Computed values

r2SCAN+rVV10 gives a (10-10) slab in vacuum with 6 cation layers cleaved from bulk wurtzite AlN (space group P6_3mc) (unpassivated slab, 3×2 in-plane supercell, 1 Ga in place of Al per 92 Å², dopants in the second cation plane) (remark: not checked against measurements) a mean Ga ECoN of 4.0, a mean gallium bond length ⟨d⟩ of 1.947 Å, an average Bader charge on the gallium atoms of 1.59 e and a mean change in the vectors of bonds distant from the dopant sites of 0.00 Å.

r2SCAN+rVV10 gives a freestanding (001)-oriented monoclinic Hf0.5Zr0.5O2 (P21/c) thin film with a thickness of 6 cation layers (Hf–Zr plane-alternated film, 2×1 periodicity, bare, 2 Ga_Hf and 1 V_O per cell of area 53 Å², dopants in the surface cation layer on the lower-vacuum-level side of the undoped film) (remark: not checked against measurements) a mean Ga ECoN of 4.35, a mean gallium bond length ⟨d⟩ of 1.911 Å, an average Bader charge on the gallium atoms of 1.92 e, a d_min(Ga–Ga) of 3.54 Å, a d_min(Ga–V_O) of 2.55 Å and a mean change in the vectors of bonds distant from the dopant sites of 0.02 Å.